First-principles data

Q: What does r2SCAN give for S solute at the Σ3 (111)[1-10] STGB in fcc Cu (substitutional at a Cu site 2.1 Å from the GB plane, one solute per 0.66 nm²) (remark: this method missed its lab check)?
A: The E_seg relative to a substitutional site in bulk Cu (negative if bound) is -0.01 eV.